DFT results

Calculations on a Ga atom (bonded to 4 O; 3.03 Å from the defect) at interstitial H (charge -1; as H on metal; nearest metals In at 1.8 Å, Zn at 2.0 Å, Ga at 2.9 Å, Ga at 3.0 Å and Ga at 3.2 Å) in a-InGaZnO4 with DFT (r2SCAN) (remark: such values missed their lab check; a learned potential made the glass; usually not the lowest form at this charge; includes a lasting rearrangement of the glass) yield a ⁷¹Ga QCC (C_Q) of -13.0 MHz and an asymmetry parameter of the nuclear quadrupole interaction of 0.43.